HfZrN2 (space group Pmmn), (100) surface, 14.1 Å film by r2SCAN+D3(BJ) → density of states N(E) averaged over approximately EF ± 0.2 eV 0.379 states/eV per atom
MnPt2Ag (space group P2/m), Au atom occupying a Pt lattice site (AuPt), 1-in-16 replacement by r2SCAN → unit-cell parameter a 2.826 Å, length of lattice vector b 2.826 Å, c 7.786 Å, ⟨d⟩ from the doped site to its 12 NNs 2.824 Å, ΔV_atom/V_atom 0.606 %
HfCo4Ag (space group F-43m), Cu atom occupying an Ag lattice site (CuAg), 1-in-4 replacement by PBEsol+DMFT → highest long-lived on-site d-electron moment in the paramagnetic (PM) phase 0.628 Bohr magnetons, max. d-shell μ_inst 1.544 Bohr magnetons
Ga4AlP3As2 (space group R3m), In substituting for Ga (site 1 of 4), 1 in 16 by WC (remark: doubtful: it includes the strain energy of another functional's geometry) → substitution energy 0.51 eV
Ti6RhCu (space group I4/mmm), (100) surface, 10.6 Å film by HSE06 → work function Φ 4.06 eV
MoIr3 (space group P63/mmc), Ti substituting for Mo, 1 in 6 by r2SCAN → substitution energy -2.05 eV
wurtzite GaP (space group P63mc), Zn atom occupying a Ga lattice site (ZnGa), 1-in-18 replacement by PET-OMat-S (machine-learned potential) → substitution energy 0.51 eV
ZrAsS (space group C2/m), neutral Zr vacancy, 30-atom cell by r2SCAN+SOC → density of states N(E) averaged over approximately EF ± 0.4 eV 0.259 states/eV per atom
Cd4MnS4Se (space group I-4), P substituting for S, 25% P by PBEsol+DMFT → highest long-lived on-site d-electron moment in the paramagnetic (PM) phase 4.312 Bohr magnetons, max. d-shell μ_inst 4.398 Bohr magnetons
Ta3WIr4 (space group Pmmm), Pd atom occupying an Ir lattice site (PdIr) (next to 4 Ir, 6 Ta and 2 W), 1-in-16 replacement by PBEsol → density of states N(E) averaged over approximately EF ± 0.4 eV 0.636 states/eV per atom
SrCuSn2 (space group Cmcm), (001) surface, 6.8 Å film by SOGGA → work function Φ 3.98 eV
Pt3Ni2CuAl9 (space group P3m1), Ga atom occupying a Pt lattice site (GaPt) (site 1 of 3), 1-in-9 replacement by HSE06 → density of states N(E) averaged over approximately EF ± 0.4 eV 0.162 states/eV per atom